Relaxed structures from a DFT study of a Ge vacancy near the interface of pseudomorphic Ge on Si(001)

They can include metastable forms and reference structures, such as a clean host or a free molecule. Learned potentials proposed many of the starting structures, and made any amorphous part.

A periodic cell (Ge119Si120, charge -1, net moment 1 μB), relaxed in r2SCAN:
239
Lattice="12.174 0 0 0 12.174 0 0 0 33.8162" pbc="T T T"
Ge 7.913 0.608 0.714
Ge 11.566 1.823 0.717
Ge 3.044 3.042 0.719
Ge 6.696 4.26 0.718
Ge 10.348 5.475 0.718
Ge 1.825 6.692 0.72
Ge 5.477 7.912 0.716
Ge 9.131 9.127 0.715
Ge 0.609 10.345 0.718
Ge 4.261 11.564 0.718
Ge 3.653 1.216 2.183
Ge 7.304 2.432 2.181
Ge 10.958 3.648 2.182
Ge 2.435 4.867 2.186
Ge 6.086 6.087 2.182
Ge 9.74 7.302 2.181
Ge 1.216 8.519 2.183
Ge 4.87 9.737 2.182
Ge 8.522 10.954 2.175
Ge 0 12.171 2.182
Ge 1.826 0.609 3.64
Ge 5.48 1.824 3.642
Ge 9.132 3.038 3.638
Ge 0.607 4.258 3.643
Ge 4.263 5.477 3.643
Ge 7.912 6.697 3.638
Ge 11.563 7.911 3.642
Ge 3.044 9.126 3.64
Ge 6.699 10.348 3.636
Ge 10.344 11.561 3.636
Ge 9.732 1.208 5.1
Ge 1.214 2.432 5.105
Ge 4.869 3.648 5.103
Ge 8.522 4.867 5.091
Ge 0.001 6.087 5.103
Ge 3.655 7.303 5.105
Ge 7.312 8.527 5.1
Ge 10.953 9.74 5.101
Ge 2.435 10.954 5.096
Ge 6.09 12.169 5.101
Ge 7.912 0.601 6.572
Ge 11.555 1.819 6.559
Ge 3.041 3.044 6.564
Ge 6.703 4.255 6.555
Ge 10.341 5.48 6.556
Ge 1.829 6.69 6.564
Ge 5.488 7.915 6.559
Ge 9.132 9.134 6.572
Ge 0.606 10.356 6.554
Ge 4.264 11.552 6.554
Ge 0.003 0.003 8.027
Ge 3.653 1.203 8.008
Ge 7.296 2.431 8.028
Ge 10.942 3.649 8.01
Ge 2.435 4.867 8.032
Ge 6.102 6.085 8.01
Ge 9.748 7.303 8.028
Ge 1.216 8.532 8.008
Ge 4.867 9.731 8.028
Ge 8.522 10.954 8.046
Ge 1.835 0.615 9.482
Ge 5.46 1.831 9.479
Ge 9.123 3.045 9.49
Ge 0.586 4.249 9.472
Ge 4.284 5.486 9.472
Ge 7.921 6.69 9.49
Ge 11.583 7.904 9.48
Ge 3.034 9.121 9.482
Ge 6.684 10.343 9.502
Ge 10.359 11.565 9.501
Ge 6.082 0.017 10.948
Ge 1.308 2.468 10.944
Ge 4.797 3.636 10.945
Ge 0.074 6.099 10.944
Ge 3.561 7.267 10.943
Ge 10.961 9.718 10.949
Ge 2.434 10.955 10.941
Ge 9.773 1.235 10.958
Ge 8.522 4.868 10.967
Ge 7.271 8.5 10.959
Ge 7.928 0.63 12.402
Ge 11.65 1.825 12.391
Ge 6.642 4.274 12.389
Ge 10.403 5.461 12.389
Ge 5.393 7.91 12.39
Ge 9.115 9.105 12.402
Ge 0.642 10.245 12.413
Ge 4.227 11.664 12.412
Ge 2.914 3.472 12.507
Ge 1.956 6.261 12.506
Ge 3.632 1.429 13.796
Ge 1.238 8.304 13.794
Ge 4.812 9.774 13.844
Ge 8.522 10.954 13.848
Ge 0.058 12.135 13.844
Ge 7.386 2.491 13.854
Ge 11.244 3.72 13.867
Ge 5.799 6.014 13.867
Ge 9.658 7.244 13.854
Ge 1.878 0.647 15.299
Ge 5.507 1.876 15.297
Ge 9.296 3.099 15.281
Ge 1.093 4.417 15.269
Ge 3.777 5.316 15.269
Ge 7.748 6.635 15.281
Ge 11.537 7.859 15.296
Ge 2.991 9.087 15.298
Ge 6.67 10.348 15.291
Ge 10.373 11.561 15.291
Ge 6.084 0.016 16.745
Ge 9.77 1.229 16.747
Ge 8.521 4.867 16.75
Ge 7.274 8.506 16.747
Ge 10.96 9.718 16.744
Ge 2.435 10.954 16.742
Ge 1.252 2.478 16.761
Ge 4.832 3.682 16.764
Ge 0.038 6.052 16.763
Ge 3.618 7.256 16.76
Si 7.921 0.617 18.142
Si 9.123 9.117 18.142
Si 11.586 1.846 18.156
Si 3.063 3.006 18.208
Si 6.688 4.26 18.153
Si 10.356 5.474 18.152
Si 1.807 6.728 18.207
Si 5.457 7.887 18.155
Si 0.607 10.354 18.156
Si 4.263 11.554 18.156
Si 0.005 0.008 19.511
Si 3.66 1.186 19.547
Si 7.298 2.43 19.51
Si 10.95 3.653 19.521
Si 2.435 4.867 19.523
Si 6.094 6.081 19.521
Si 9.746 7.304 19.51
Si 1.21 8.547 19.547
Si 4.865 9.725 19.511
Si 8.522 10.954 19.498
Si 1.823 0.596 20.893
Si 5.487 1.812 20.89
Si 9.123 3.04 20.878
Si 0.607 4.261 20.883
Si 4.263 5.473 20.883
Si 7.921 6.694 20.878
Si 11.557 7.922 20.89
Si 3.046 9.137 20.893
Si 6.697 10.342 20.867
Si 10.347 11.566 20.868
Si 9.736 1.212 22.238
Si 1.215 2.432 22.243
Si 4.872 3.646 22.243
Si 8.522 4.867 22.241
Si 12.171 6.088 22.243
Si 3.655 7.302 22.243
Si 7.308 8.521 22.238
Si 10.949 9.746 22.246
Si 6.095 12.162 22.245
Si 2.435 10.954 22.259
Si 7.917 0.601 23.606
Si 11.562 1.822 23.602
Si 3.043 3.04 23.602
Si 6.696 4.258 23.604
Si 10.347 5.476 23.604
Si 1.826 6.694 23.602
Si 5.481 7.912 23.602
Si 9.127 9.132 23.606
Si 0.605 10.344 23.61
Si 4.265 11.564 23.609
Si 3.654 1.217 24.967
Si 7.306 2.431 24.964
Si 10.956 3.648 24.964
Si 2.435 4.867 24.963
Si 6.088 6.086 24.964
Si 9.738 7.303 24.964
Si 1.216 8.517 24.967
Si 4.871 9.736 24.967
Si 8.522 10.954 24.972
Si 12.173 12.172 24.967
Si 1.827 0.607 26.326
Si 5.48 1.825 26.327
Si 9.131 3.04 26.326
Si 0.609 4.257 26.324
Si 4.261 5.477 26.324
Si 7.913 6.694 26.326
Si 11.564 7.909 26.327
Si 3.043 9.127 26.326
Si 6.695 10.346 26.33
Si 10.349 11.563 26.33
Si 9.739 1.215 27.689
Si 1.218 2.433 27.688
Si 4.87 3.652 27.687
Si 8.522 4.867 27.688
Si -0.001 6.083 27.687
Si 3.652 7.302 27.688
Si 7.305 8.519 27.689
Si 10.957 9.736 27.689
Si 2.435 10.954 27.688
Si 6.086 12.173 27.689
Si 7.913 0.607 29.05
Si 11.566 1.824 29.049
Si 3.044 3.042 29.048
Si 6.696 4.259 29.049
Si 10.348 5.475 29.049
Si 1.826 6.692 29.048
Si 5.478 7.91 29.049
Si 0.61 10.345 29.049
Si 4.26 11.563 29.049
Si 9.131 9.127 29.05
Si 3.652 1.216 30.41
Si 7.304 2.433 30.411
Si 10.957 3.65 30.411
Si 2.435 4.867 30.41
Si 6.087 6.085 30.411
Si 9.74 7.301 30.411
Si 1.218 8.518 30.41
Si 4.869 9.737 30.41
Si 8.522 10.954 30.411
Si 0.001 12.172 30.41
Si 1.827 0.607 31.773
Si 5.478 1.825 31.773
Si 9.131 3.042 31.772
Si 0.609 4.258 31.773
Si 4.26 5.476 31.773
Si 7.913 6.693 31.772
Si 11.566 7.91 31.773
Si 3.043 9.128 31.773
Si 6.695 10.345 31.772
Si 10.348 11.563 31.772
Si 9.74 1.216 33.128
Si 1.219 2.432 33.13
Si 4.87 3.651 33.13
Si 8.522 4.867 33.129
Si 0 6.084 33.13
Si 3.651 7.302 33.13
Si 7.304 8.519 33.128
Si 10.958 9.737 33.128
Si 2.435 10.954 33.129
Si 6.086 12.172 33.128

A periodic cell (Ge119Si120, charge -3, net moment 1 μB), relaxed in r2SCAN:
239
Lattice="12.174 0 0 0 12.174 0 0 0 33.8162" pbc="T T T"
Ge 7.912 0.611 0.721
Ge 11.563 1.827 0.721
Ge 3.043 3.046 0.723
Ge 6.695 4.263 0.723
Ge 10.346 5.478 0.724
Ge 1.824 6.695 0.722
Ge 5.478 7.914 0.722
Ge 9.129 9.131 0.721
Ge 0.609 10.348 0.721
Ge 4.258 11.567 0.721
Ge 0 0 2.186
Ge 3.652 1.219 2.189
Ge 7.303 2.436 2.189
Ge 10.955 3.652 2.191
Ge 2.433 4.871 2.192
Ge 6.086 6.089 2.191
Ge 9.737 7.306 2.19
Ge 1.215 8.521 2.189
Ge 4.867 9.74 2.187
Ge 8.52 10.958 2.186
Ge 1.825 0.613 3.647
Ge 9.129 3.043 3.65
Ge 11.563 7.914 3.65
Ge 3.042 9.127 3.647
Ge 6.693 10.35 3.644
Ge 10.348 11.565 3.643
Ge 5.478 1.827 3.65
Ge 0.607 4.261 3.651
Ge 4.26 5.48 3.65
Ge 7.912 6.698 3.651
Ge 9.74 1.213 5.109
Ge 1.217 2.436 5.115
Ge 4.866 3.652 5.112
Ge 8.521 4.87 5.112
Ge 0 6.089 5.113
Ge 3.651 7.304 5.115
Ge 7.301 8.527 5.11
Ge 10.956 9.743 5.11
Ge 2.433 10.957 5.102
Ge 6.085 12.172 5.11
Ge 7.914 0.606 6.571
Ge 11.561 1.829 6.575
Ge 3.042 3.048 6.578
Ge 6.695 4.261 6.573
Ge 10.347 5.479 6.574
Ge 1.826 6.692 6.577
Ge 5.481 7.912 6.576
Ge 9.128 9.135 6.571
Ge 0.608 10.36 6.567
Ge 4.258 11.555 6.567
Ge 0.014 0.011 8.042
Ge 3.654 1.206 8.022
Ge 7.303 2.431 8.031
Ge 10.966 3.658 8.04
Ge 2.434 4.871 8.048
Ge 6.077 6.081 8.04
Ge 9.739 7.31 8.032
Ge 1.213 8.535 8.021
Ge 4.853 9.729 8.042
Ge 8.521 10.957 8.044
Ge 1.836 0.641 9.51
Ge 5.473 1.829 9.485
Ge 9.128 3.052 9.493
Ge 0.605 4.268 9.519
Ge 4.263 5.473 9.518
Ge 7.914 6.689 9.494
Ge 11.57 7.911 9.486
Ge 3.031 9.1 9.508
Ge 6.686 10.339 9.5
Ge 10.355 11.575 9.499
Ge 6.087 0.006 10.95
Ge 10.954 9.735 10.949
Ge 2.434 10.957 10.941
Ge 9.778 1.244 10.96
Ge 1.355 2.496 10.997
Ge 4.777 3.598 10.97
Ge 8.522 4.87 10.971
Ge 0.093 6.143 10.972
Ge 3.513 7.244 10.995
Ge 7.263 8.496 10.961
Ge 7.933 0.629 12.401
Ge 11.65 1.863 12.392
Ge 6.645 4.255 12.381
Ge 10.399 5.485 12.383
Ge 5.392 7.877 12.391
Ge 9.109 9.111 12.401
Ge 0.621 10.309 12.418
Ge 4.247 11.605 12.419
Ge 2.963 3.458 12.624
Ge 1.909 6.281 12.625
Ge 0.045 0.009 13.846
Ge 3.658 1.361 13.771
Ge 1.211 8.379 13.77
Ge 4.823 9.73 13.846
Ge 7.378 2.481 13.857
Ge 11.221 3.745 13.864
Ge 5.821 5.994 13.863
Ge 9.664 7.259 13.857
Ge 8.521 10.957 13.85
Ge 1.085 4.467 15.216
Ge 3.781 5.273 15.212
Ge 1.889 0.652 15.293
Ge 5.502 1.849 15.296
Ge 9.284 3.101 15.274
Ge 7.758 6.638 15.274
Ge 11.541 7.892 15.296
Ge 2.979 9.088 15.293
Ge 6.672 10.34 15.291
Ge 10.37 11.574 15.291
Ge 6.092 0.008 16.748
Ge 9.769 1.239 16.747
Ge 1.258 2.513 16.721
Ge 4.838 3.676 16.749
Ge 8.521 4.87 16.747
Ge 3.61 7.227 16.72
Ge 7.273 8.5 16.747
Ge 10.95 9.732 16.748
Ge 2.434 10.957 16.741
Ge 0.028 6.064 16.751
Si 7.925 0.617 18.145
Si 11.603 1.858 18.134
Si 6.687 4.255 18.144
Si 10.354 5.485 18.146
Si 5.439 7.882 18.133
Si 9.117 9.122 18.145
Si 3.061 3.014 18.19
Si 1.807 6.726 18.19
Si 0.607 10.356 18.154
Si 4.261 11.558 18.154
Si 0.007 0.018 19.5
Si 3.658 1.196 19.537
Si 7.3 2.433 19.508
Si 10.955 3.658 19.507
Si 2.434 4.87 19.511
Si 6.087 6.081 19.507
Si 9.742 7.306 19.508
Si 1.211 8.544 19.537
Si 4.862 9.722 19.499
Si 8.521 10.957 19.501
Si 1.825 0.601 20.886
Si 5.484 1.818 20.884
Si 9.129 3.042 20.87
Si 0.608 4.264 20.875
Si 4.26 5.475 20.875
Si 7.913 6.698 20.87
Si 11.559 7.921 20.884
Si 3.044 9.138 20.886
Si 6.691 10.343 20.863
Si 10.351 11.57 20.863
Si 9.738 1.216 22.234
Si 1.215 2.436 22.238
Si 4.871 3.65 22.239
Si 8.521 4.87 22.232
Si 12.172 6.089 22.239
Si 3.654 7.304 22.238
Si 7.304 8.523 22.234
Si 10.952 9.748 22.239
Si 6.09 12.165 22.239
Si 2.434 10.957 22.253
Si 7.915 0.604 23.599
Si 11.563 1.824 23.598
Si 3.042 3.044 23.599
Si 6.697 4.261 23.598
Si 10.346 5.479 23.598
Si 1.826 6.696 23.599
Si 5.479 7.915 23.598
Si 9.128 9.135 23.599
Si 0.606 10.346 23.605
Si 4.263 11.568 23.605
Si -0.001 0 24.964
Si 3.653 1.22 24.964
Si 7.304 2.433 24.959
Si 10.954 3.651 24.96
Si 2.434 4.87 24.961
Si 6.088 6.088 24.96
Si 9.738 7.306 24.959
Si 1.216 8.519 24.964
Si 4.869 9.739 24.964
Si 8.521 10.957 24.966
Si 1.826 0.609 26.326
Si 5.479 1.828 26.326
Si 9.13 3.043 26.324
Si 0.607 4.26 26.323
Si 4.261 5.479 26.323
Si 7.913 6.697 26.324
Si 11.563 7.912 26.326
Si 3.042 9.131 26.326
Si 6.695 10.349 26.327
Si 10.348 11.565 26.327
Si 6.086 0.001 27.688
Si 9.738 1.217 27.687
Si 1.216 2.435 27.687
Si 4.87 3.654 27.687
Si 8.521 4.87 27.685
Si 12.172 6.085 27.686
Si 3.652 7.304 27.687
Si 7.304 8.522 27.688
Si 10.956 9.738 27.688
Si 2.434 10.957 27.688
Si 7.912 0.609 29.049
Si 11.564 1.827 29.048
Si 3.043 3.045 29.048
Si 6.695 4.262 29.048
Si 10.347 5.478 29.048
Si 1.825 6.695 29.048
Si 5.478 7.913 29.049
Si 9.13 9.131 29.049
Si 0.608 10.348 29.05
Si 4.26 11.566 29.049
Si 12.172 0 30.412
Si 3.651 1.219 30.412
Si 7.303 2.436 30.412
Si 10.955 3.652 30.412
Si 2.433 4.87 30.412
Si 6.086 6.088 30.412
Si 9.738 7.304 30.412
Si 1.217 8.521 30.412
Si 4.869 9.739 30.412
Si 8.521 10.957 30.412
Si 1.825 0.61 31.775
Si 5.477 1.828 31.775
Si 9.129 3.045 31.775
Si 0.607 4.261 31.776
Si 4.26 5.479 31.775
Si 7.913 6.696 31.776
Si 11.564 7.913 31.775
Si 3.043 9.13 31.775
Si 6.695 10.349 31.775
Si 10.347 11.566 31.776
Si 6.085 0.001 33.132
Si 9.738 1.218 33.131
Si 1.217 2.436 33.133
Si 4.869 3.654 33.133
Si 8.521 4.87 33.133
Si 12.172 6.087 33.133
Si 3.651 7.304 33.133
Si 7.303 8.522 33.131
Si 10.956 9.74 33.132
Si 2.434 10.957 33.13

A periodic cell (Ge119Si120), relaxed in r2SCAN:
239
Lattice="12.174 0 0 0 12.174 0 0 0 33.8162" pbc="T T T"
Ge 7.912 0.612 0.712
Ge 11.567 1.825 0.716
Ge 3.044 3.045 0.721
Ge 6.695 4.262 0.718
Ge 10.347 5.478 0.718
Ge 1.824 6.696 0.721
Ge 5.475 7.916 0.716
Ge 9.13 9.129 0.712
Ge 0.607 10.349 0.718
Ge 4.261 11.566 0.718
Ge 12.171 0 2.183
Ge 3.652 1.217 2.183
Ge 7.302 2.433 2.179
Ge 10.958 3.649 2.178
Ge 2.433 4.87 2.186
Ge 6.083 6.091 2.178
Ge 9.739 7.307 2.179
Ge 1.214 8.523 2.183
Ge 4.87 9.741 2.183
Ge 8.52 10.957 2.17
Ge 1.825 0.611 3.638
Ge 5.479 1.823 3.642
Ge 9.132 3.037 3.631
Ge 0.605 4.261 3.64
Ge 4.262 5.479 3.64
Ge 7.909 6.702 3.631
Ge 11.562 7.917 3.642
Ge 3.042 9.129 3.638
Ge 6.701 10.352 3.634
Ge 10.339 11.562 3.634
Ge 9.722 1.207 5.096
Ge 1.21 2.433 5.1
Ge 4.868 3.649 5.099
Ge 8.52 4.87 5.075
Ge -0.001 6.09 5.099
Ge 3.657 7.307 5.1
Ge 7.319 8.533 5.096
Ge 10.951 9.745 5.103
Ge 2.433 10.957 5.096
Ge 6.09 12.169 5.103
Ge 11.549 1.814 6.547
Ge 6.709 4.255 6.542
Ge 10.332 5.484 6.542
Ge 5.492 7.925 6.547
Ge 7.907 0.601 6.577
Ge 3.037 3.047 6.556
Ge 1.83 6.692 6.556
Ge 9.133 9.137 6.577
Ge 0.604 10.361 6.555
Ge 4.262 11.552 6.555
Ge 12.169 0.007 8.028
Ge 3.649 1.208 8.004
Ge 7.289 2.439 8.029
Ge 10.918 3.644 7.985
Ge 2.434 4.87 8.024
Ge 6.123 6.095 7.985
Ge 9.752 7.3 8.029
Ge 1.218 8.532 8.004
Ge 4.872 9.732 8.028
Ge 8.52 10.956 8.054
Ge 0.564 4.237 9.433
Ge 4.304 5.502 9.433
Ge 1.836 0.609 9.477
Ge 5.45 1.836 9.479
Ge 9.12 3.042 9.49
Ge 7.922 6.696 9.49
Ge 11.59 7.903 9.478
Ge 3.031 9.131 9.477
Ge 6.68 10.352 9.508
Ge 10.361 11.56 9.508
Ge 1.261 2.467 10.924
Ge 4.824 3.678 10.926
Ge 0.044 6.061 10.926
Ge 3.606 7.273 10.923
Ge 6.078 0.033 10.955
Ge 9.766 1.231 10.961
Ge 8.521 4.869 10.964
Ge 7.275 8.508 10.961
Ge 10.963 9.706 10.955
Ge 2.433 10.957 10.951
Ge 7.924 0.637 12.409
Ge 11.644 1.794 12.401
Ge 2.892 3.516 12.411
Ge 6.646 4.301 12.401
Ge 10.396 5.438 12.401
Ge 1.975 6.224 12.411
Ge 5.398 7.945 12.401
Ge 9.117 9.102 12.409
Ge 0.661 10.184 12.41
Ge 4.206 11.729 12.411
Ge 3.603 1.51 13.821
Ge 1.265 8.23 13.821
Ge 4.801 9.823 13.849
Ge 0.067 12.09 13.849
Ge 7.384 2.505 13.856
Ge 11.244 3.697 13.883
Ge 5.798 6.042 13.883
Ge 9.657 7.235 13.856
Ge 8.521 10.957 13.85
Ge 1.864 0.656 15.304
Ge 5.506 1.906 15.304
Ge 9.29 3.098 15.294
Ge 1.082 4.406 15.294
Ge 3.786 5.334 15.295
Ge 7.751 6.642 15.294
Ge 11.535 7.834 15.304
Ge 3.004 9.084 15.304
Ge 6.669 10.361 15.296
Ge 10.372 11.553 15.296
Ge 6.075 0.029 16.745
Ge 10.968 9.712 16.744
Ge 2.434 10.957 16.743
Ge 9.77 1.225 16.753
Ge 1.244 2.474 16.784
Ge 4.833 3.695 16.786
Ge 8.521 4.87 16.76
Ge 0.036 6.045 16.785
Ge 3.624 7.267 16.783
Ge 7.273 8.516 16.753
Si 7.917 0.622 18.144
Si 9.126 9.118 18.144
Si 11.576 1.848 18.171
Si 3.061 3.008 18.221
Si 6.691 4.269 18.169
Si 10.352 5.472 18.168
Si 1.807 6.732 18.221
Si 5.467 7.893 18.171
Si 0.606 10.358 18.159
Si 4.263 11.556 18.159
Si 0.003 0.01 19.519
Si 7.298 2.433 19.519
Si 10.946 3.654 19.536
Si 2.434 4.87 19.533
Si 6.097 6.087 19.536
Si 9.745 7.308 19.518
Si 4.866 9.731 19.519
Si 8.522 10.957 19.498
Si 3.659 1.186 19.554
Si 1.21 8.555 19.554
Si 1.822 0.599 20.9
Si 5.487 1.813 20.897
Si 9.119 3.042 20.891
Si 0.606 4.265 20.892
Si 4.263 5.476 20.892
Si 7.924 6.699 20.891
Si 11.556 7.928 20.897
Si 3.047 9.142 20.9
Si 6.7 10.345 20.873
Si 10.343 11.57 20.873
Si 9.735 1.215 22.246
Si 1.215 2.435 22.25
Si 4.872 3.648 22.249
Si 12.171 6.093 22.249
Si 3.654 7.306 22.25
Si 7.308 8.527 22.246
Si 8.521 4.871 22.252
Si 10.947 9.751 22.252
Si 2.434 10.957 22.266
Si 6.096 12.164 22.252
Si 7.916 0.604 23.614
Si 11.562 1.825 23.608
Si 3.043 3.043 23.608
Si 6.695 4.262 23.611
Si 10.348 5.48 23.611
Si 1.826 6.698 23.608
Si 5.481 7.916 23.608
Si 9.127 9.137 23.614
Si 0.603 10.348 23.615
Si 4.266 11.567 23.615
Si 12.172 0.002 24.973
Si 3.655 1.22 24.972
Si 7.306 2.435 24.97
Si 10.956 3.652 24.97
Si 2.434 4.87 24.968
Si 6.087 6.089 24.97
Si 9.737 7.306 24.97
Si 1.214 8.521 24.972
Si 4.871 9.739 24.973
Si 8.521 10.958 24.979
Si 1.827 0.61 26.331
Si 5.479 1.829 26.332
Si 9.131 3.044 26.331
Si 0.609 4.261 26.329
Si 4.26 5.48 26.329
Si 7.912 6.697 26.331
Si 11.563 7.913 26.332
Si 3.042 9.131 26.331
Si 6.694 10.349 26.336
Si 10.349 11.566 26.336
Si 6.086 0.002 27.694
Si 9.739 1.219 27.694
Si 1.218 2.436 27.691
Si 4.87 3.655 27.691
Si 8.521 4.871 27.692
Si -0.001 6.086 27.691
Si 3.651 7.305 27.691
Si 7.304 8.522 27.694
Si 10.957 9.739 27.694
Si 2.434 10.958 27.692
Si 7.913 0.61 29.053
Si 11.566 1.828 29.053
Si 3.043 3.045 29.052
Si 6.695 4.263 29.052
Si 10.348 5.479 29.052
Si 1.825 6.696 29.052
Si 5.477 7.913 29.052
Si 9.13 9.131 29.053
Si 0.609 10.349 29.053
Si 4.26 11.567 29.053
Si 0.001 0.001 30.413
Si 3.652 1.219 30.412
Si 7.304 2.437 30.413
Si 10.957 3.654 30.413
Si 2.434 4.871 30.413
Si 6.085 6.088 30.413
Si 9.739 7.305 30.414
Si 1.217 8.522 30.412
Si 4.868 9.74 30.413
Si 8.521 10.958 30.413
Si 1.827 0.61 31.774
Si 5.477 1.828 31.774
Si 9.131 3.045 31.774
Si 0.609 4.261 31.775
Si 4.259 5.48 31.775
Si 7.912 6.696 31.774
Si 11.566 7.913 31.774
Si 3.042 9.131 31.774
Si 6.695 10.349 31.773
Si 10.348 11.566 31.773
Si 6.085 0.001 33.128
Si 9.74 1.219 33.128
Si 1.219 2.435 33.131
Si 4.869 3.654 33.131
Si 8.521 4.87 33.131
Si 0 6.087 33.131
Si 3.649 7.306 33.131
Si 7.302 8.522 33.128
Si 10.957 9.74 33.128
Si 2.434 10.958 33.131
